Computed values

- Ca2HgGa (Fm-3m): linear response in PBEsol, with spin-orbit coupling electron-phonon coupling λ, with spin-orbit coupling 0.50
- Th2Pb (I4/mcm): linear response in PBEsol, with spin-orbit coupling electron-phonon coupling λ, with spin-orbit coupling 0.34
- TiAl3-type Pd3Tl (I4/mmm): linear response in PBEsol, with spin-orbit coupling electron-phonon coupling λ, with spin-orbit coupling 0.13
- RaAgAu (P-6m2): linear response in PBEsol, with spin-orbit coupling electron-phonon coupling λ, with spin-orbit coupling 0.22